- MoReSbS2 [No. 6]: SCAN (remark: doubtful: it includes the strain energy of another functional's geometry) ΔE_mix vs. P21/m Mo2SbS2 and P21/m Re2SbS2 -28.94 meV per atom